Formula & Space group & Functional & Result \\
\hline
CaCu2Zn4 & I4/mmm & r²SCAN & unscreened Drude plasma energy 5.61 eV; smallest principal Drude plasma energy ħω_p 5.56 eV; lowest plasmon energy 12.50 eV; localized surface plasmon resonance quality factor −ε1/ε2 at 633 nm 0.30; fraction of incident sunlight absorbed by an opaque specimen 32 %; visible light transmission (VLT) through a 10 nm film 28 % \\
Ba2In3Al5 & P-4m2 & r²SCAN & unscreened Drude plasma energy 3.75 eV; smallest principal Drude plasma energy ħω_p 1.49 eV; lowest plasmon energy 11.30 eV; fraction of incident sunlight absorbed by an opaque specimen 39 %; visible light transmission (VLT) through a 10 nm film 14 %; spectral width of the hyperbolic regime 0.00 eV \\
BaZnBiAs & I4/mmm & r²SCAN+rVV10 & unscreened Drude plasma energy 4.06 eV; smallest principal Drude plasma energy ħω_p 1.14 eV; lowest plasmon energy 12.21 eV; fraction of incident sunlight absorbed by an opaque specimen 50 %; visible light transmission (VLT) through a 10 nm film 58 %; spectral width of the hyperbolic regime 1.16 eV \\
Nb6PtSb & Pm-3 & r²SCAN & unscreened Drude plasma energy 2.82 eV; lowest plasmon energy 20.37 eV; localized surface plasmon resonance quality factor −ε1/ε2 at 633 nm 0.21; fraction of incident sunlight absorbed by an opaque specimen 35 %; visible light transmission (VLT) through a 10 nm film 14 %; mean ε2 over 800–2500 nm (interband only, no Drude term) 57 \\
Mg8Rh2Cu & C2/m & r²SCAN & unscreened Drude plasma energy 5.06 eV; smallest principal Drude plasma energy ħω_p 4.94 eV; lowest plasmon energy 12.57 eV; localized surface plasmon resonance quality factor −ε1/ε2 at 633 nm 0.36; fraction of incident sunlight absorbed by an opaque specimen 31 %; visible light transmission (VLT) through a 10 nm film 24 % \\
AgTe2Se4 & P-1 & r²SCAN+rVV10 & unscreened Drude plasma energy 2.95 eV; smallest principal Drude plasma energy ħω_p 2.43 eV; lowest plasmon energy 17.93 eV; fraction of incident sunlight absorbed by an opaque specimen 47 %; visible light transmission (VLT) through a 10 nm film 14 %; spectral width of the hyperbolic regime 0.00 eV \\
NbSi & Pnma & r²SCAN & unscreened Drude plasma energy 4.90 eV; smallest principal Drude plasma energy ħω_p 4.22 eV; lowest plasmon energy 19.97 eV; localized surface plasmon resonance quality factor −ε1/ε2 at 633 nm 0.06; fraction of incident sunlight absorbed by an opaque specimen 42 %; visible light transmission (VLT) through a 10 nm film 27 % \\
Y2NiZn3 & Pmm2 & r²SCAN & unscreened Drude plasma energy 4.67 eV; smallest principal Drude plasma energy ħω_p 4.20 eV; lowest plasmon energy 13.19 eV; localized surface plasmon resonance quality factor −ε1/ε2 at 633 nm 0.91; fraction of incident sunlight absorbed by an opaque specimen 30 %; visible light transmission (VLT) through a 10 nm film 39 % \\
Ca2NiRhSn2 & Pmc2_1 & r²SCAN & unscreened Drude plasma energy 3.17 eV; smallest principal Drude plasma energy ħω_p 2.62 eV; lowest plasmon energy 12.58 eV; localized surface plasmon resonance quality factor −ε1/ε2 at 633 nm 0.31; fraction of incident sunlight absorbed by an opaque specimen 42 %; visible light transmission (VLT) through a 10 nm film 39 % \\
VPt2Al4 & R-3m & r²SCAN & unscreened Drude plasma energy 4.71 eV; smallest principal Drude plasma energy ħω_p 3.80 eV; lowest plasmon energy 18.98 eV; fraction of incident sunlight absorbed by an opaque specimen 49 %; visible light transmission (VLT) through a 10 nm film 38 %; spectral width of the hyperbolic regime 0.00 eV \\
Pt5Zn4Ga & P4/mmm & r²SCAN & unscreened Drude plasma energy 7.13 eV; smallest principal Drude plasma energy ħω_p 6.43 eV; lowest plasmon energy 15.90 eV; localized surface plasmon resonance quality factor −ε1/ε2 at 633 nm 0.40; fraction of incident sunlight absorbed by an opaque specimen 35 %; visible light transmission (VLT) through a 10 nm film 34 % \\
MgSc2S3 & Pnma & r²SCAN & unscreened Drude plasma energy 4.04 eV; smallest principal Drude plasma energy ħω_p 2.74 eV; lowest plasmon energy 2.30 eV; extent of the optically clear region above the plasmon energy 1.61 eV; localized surface plasmon resonance quality factor −ε1/ε2 at 633 nm 0.97; fraction of incident sunlight absorbed by an opaque specimen 46 % \\